First-principles data

| Compound | Symmetry | Method | Result |
|---|---|---|---|
| La4Ga2N5 | C2/m | r2SCAN+D4 | theoretical band gap 0.0 eV |
| cubic perovskite PbZrO3 | - | WC | mean electron mass 0.26 m_e |